SCAN gives WHgSr2O6 (P21/c, monoclinic) a cell volume per atom of 14.1 Å³/atom.